Computed values

- ZrNb3CN3 (space group Amm2): DFT-r2SCAN E_f -1.22 eV atom⁻¹
- NbNi₅ (space group P-62m, #189): DFT-r2SCAN E_f -0.14 eV atom⁻¹
- Ge₂S₃ (space group R-3, #148): r2SCAN+rVV10 E_f -0.23 eV atom⁻¹
- TiZr₂Pt (space group Ama2, #40): DFT-PBEsol E_f -0.59 eV atom⁻¹
- HfTi₃O₈ (space group C222, #21): WC E_f -3.32 eV atom⁻¹
- Zn₂TaN₃ (space group Cmc2₁, #36): DFT-r2SCAN E_f -0.69 eV atom⁻¹
- LaAlWO₆ (space group P312, #149): LAK (remark: doubtful: it includes the strain energy of another functional's geometry) E_f -3.16 eV atom⁻¹
- PtCu₂In (space group P4/mmm, #123): SCAN E_f -0.25 eV atom⁻¹
- LaYCu₂Ga₆ (space group Amm2, #38): DFT-HSE06 E_f -0.58 eV atom⁻¹
- MgZn7S4O4 (space group Cm): DFT (LDA) E_f -1.37 eV atom⁻¹
- CuInTe2 (space group R3m): PET-OMAD-S (machine-learned potential) E_f -0.17 eV atom⁻¹; vs measured: CuInTe2 (I-42d): formation enthalpy -107.1 kJ/mol
- SrYZn₂Si₂ (space group P-3m1, #164): DFT-PBEsol E_f -0.57 eV atom⁻¹
- KNaCaSn (space group F-43m, #216): DFT-r2SCAN E_f -0.36 eV atom⁻¹
- HgIn₄Sb₄S (space group R3m, #160): SevenNet-0+D3(BJ) (machine-learned potential) E_f -0.08 eV atom⁻¹
- Ti4SnN2O (space group P-6m2): WC (remark: doubtful: it includes the strain energy of another functional's geometry) E_f -1.72 eV atom⁻¹
- InGeTe₃ (space group R-3, #148): PET-OMAD-S+D3(BJ) (machine-learned potential) E_f -0.14 eV atom⁻¹